First-principles data

Formula; Symmetry; System; Method; Result; measured
Cu2CdGeSe2Te2; C2, #5; -1.6% biaxial strain in the (010) plane; HSE; "length of lattice vector a 12.73 Å; b lattice parameter 6.111 Å; length of lattice vector c 5.892 Å; mass per unit volume 5.872 g cm⁻³; average nearest-neighbour interatomic distance 2.485 Å; shortest Se nearest-neighbour distance 2.396 Å"; -
Pb2Zn3S5; R3m, #160; at 1.5 GPa; HSE; "length of lattice vector a 3.885 Å; length of lattice vector c 55.94 Å; mass per unit volume 5.252 g cm⁻³; average nearest-neighbour interatomic distance 2.427 Å; shortest Zn nearest-neighbour distance 2.320 Å; maximum distance from Zn to its first-shell neighbors 2.456 Å"; -
Ti12CO3N2; Cmm2; at 7.5 GPa; r²SCAN; "length of lattice vector a 6.916 Å; b lattice parameter 6.924 Å; length of lattice vector c 8.976 Å; mass per unit volume 5.118 g cm⁻³; average nearest-neighbour interatomic distance 2.036 Å; shortest Ti nearest-neighbour distance 2.014 Å"; -
elemental phosphorus (P); R-3m, #166; +1.2% uniaxial strain along [0001]; HSE06+D3; "length of lattice vector a 8.403 Å; length of lattice vector c 11.30 Å; mass per unit volume 1.786 g cm⁻³; average nearest-neighbour interatomic distance 2.177 Å; shortest P nearest-neighbour distance 2.177 Å; maximum distance from P to its first-shell neighbors 2.178 Å"; unstrained P (cubic P4, I-43m): density 1820 kg/m³ (298 K)
hafnium zirconate (HfZrO4); P-4m2, #115; +2.4% biaxial strain in the (001) plane; GGA-PBEsol; "length of lattice vector a 3.655 Å; length of lattice vector c 5.108 Å; mass per unit volume 8.121 g cm⁻³; average nearest-neighbour interatomic distance 2.090 Å; shortest Zr nearest-neighbour distance 2.095 Å; maximum distance from Zr to its first-shell neighbors 2.095 Å"; -
RuInO4; P21/c, #14; -; r²SCAN; "length of lattice vector a 5.685 Å; b lattice parameter 4.757 Å; length of lattice vector c 5.603 Å; mass per unit volume 6.551 g cm⁻³; average nearest-neighbour interatomic distance 1.964 Å; conventional unit cell angle β 110.6 deg"; -
Nb2Mo2CN3; P3m1; -; r²SCAN; "length of lattice vector a 2.922 Å; length of lattice vector c 11.50 Å; mass per unit volume 8.431 g cm⁻³; average nearest-neighbour interatomic distance 2.181 Å; shortest C nearest-neighbour distance 2.221 Å; maximum distance from C to its first-shell neighbors 2.225 Å"; -
FeCuSi; Cmcm, #63; at 4 GPa; GGA-PBEsol; "length of lattice vector a 3.906 Å; b lattice parameter 6.774 Å; length of lattice vector c 4.939 Å; mass per unit volume 7.497 g cm⁻³; average nearest-neighbour interatomic distance 2.327 Å; shortest Fe nearest-neighbour distance 2.470 Å"; -
Ba2SrHf3O9; P4/mmm, #123; at 4.5 GPa; r²SCAN; "length of lattice vector a 4.111 Å; length of lattice vector c 12.33 Å; mass per unit volume 8.300 g cm⁻³; average nearest-neighbour interatomic distance 2.218 Å; shortest Hf nearest-neighbour distance 2.022 Å; maximum distance from Hf to its first-shell neighbors 2.076 Å"; -
Cu4Ge2SeSTe4; Cm, #8; -; r²SCAN; "length of lattice vector a 7.035 Å; b lattice parameter 12.33 Å; length of lattice vector c 7.035 Å; mass per unit volume 5.792 g cm⁻³; average nearest-neighbour interatomic distance 2.415 Å; conventional unit cell angle β 106.4 deg"; -
PbCd4S3Se2; C2/m, #12; -; r²SCAN; "length of lattice vector a 13.26 Å; b lattice parameter 3.985 Å; length of lattice vector c 9.808 Å; mass per unit volume 6.695 g cm⁻³; average nearest-neighbour interatomic distance 2.754 Å; conventional unit cell angle β 119.3 deg"; -
HgPb3Se2Te2; Cmmm, #65; +1.2% biaxial strain in the (010) plane; r²SCAN; "length of lattice vector a 8.840 Å; b lattice parameter 12.95 Å; length of lattice vector c 4.405 Å; mass per unit volume 8.139 g cm⁻³; average nearest-neighbour interatomic distance 3.062 Å; shortest Te nearest-neighbour distance 2.993 Å"; -
HfTiIr4Zn2; I-4m2, #119; -; r²SCAN; "length of lattice vector a 6.171 Å; length of lattice vector c 12.46 Å; mass per unit volume 15.76 g cm⁻³; average nearest-neighbour interatomic distance 2.659 Å; shortest Zn nearest-neighbour distance 2.644 Å; maximum distance from Zn to its first-shell neighbors 3.182 Å"; -
WNiP; P-62m, #189; -3.6% uniaxial strain along [0001]; r²SCAN; "length of lattice vector a 5.868 Å; length of lattice vector c 3.634 Å; mass per unit volume 12.57 g cm⁻³; average nearest-neighbour interatomic distance 2.310 Å; shortest W nearest-neighbour distance 2.422 Å; maximum distance from W to its first-shell neighbors 3.066 Å"; -
Li4Co7O16; P21, #4; -; r²SCAN; "length of lattice vector a 7.960 Å; b lattice parameter 8.038 Å; length of lattice vector c 8.024 Å; mass per unit volume 4.504 g cm⁻³; average nearest-neighbour interatomic distance 1.828 Å; conventional unit cell angle β 90.35 deg"; -
Pb4SnSe5; R-3m; at 4.5 GPa; HSE; "length of lattice vector a 4.229 Å; length of lattice vector c 51.89 Å; mass per unit volume 8.320 g cm⁻³; average nearest-neighbour interatomic distance 2.985 Å; shortest Sn nearest-neighbour distance 2.943 Å; maximum distance from Sn to its first-shell neighbors 2.943 Å"; -